Simulation summary

| compound | symmetry | system | theory | mean atomic volume [Å3/atom] |
|---|---|---|---|---|
| BaSrCdAs2 | Cmc21 | - | GGA-PBEsol | 29.4 |
| SbAsN6 | R3 | - | PET-OMAD-S (machine-learned potential) | 11.7 |
| ZrFePt2 | C2/m | - | r²SCAN | 15.7 |
| NbSe₇TeW₃ | P3m1 | - | r2SCAN+D3(BJ) | 21.4 |
| O₈P₂SrZr | C2/m | - | rMS-RPBEl | 14.8 |
| La₃LuS₄SeTe | P1 | - | GGA-PBEsol | 31.5 |
| Pb₂SeSnTe₂ | C2 | - | AM05 | 31.2 |
| Cu3VSe3Te | R3m | - | TPSSh | 22.9 |
| Pt2AgAu | P2/m | +2% biaxial strain in the (001) plane | rev-vdW-DF2 | 16.5 |
| AgAuIn₂ | P4/mmm | under an applied pressure of 10 GPa | HSE06 | 18.7 |
| K₃Rb₃S₂Se₃Te | R3 | uniaxial strain ∥ [11̄00]: -0.75% | HSE06 | 37.6 |
| NiTa₂W | P4/mmm | - | SevenNet-l3i5 (machine-learned potential) | 16.0 |
| GaHfRu₂ | P4/mmm | - | mBEEF | 14.8 |
| AgAu₂Si | R3̄m | - | BEEF-vdW | 17.9 |
| ordered Ba₀.₅Ca₀.₅ | Pm3̄m | - | SCAN | 54.8 |
| InLaScSn | F4̄3m | - | PET-OMat-S (machine-learned potential) | 27.1 |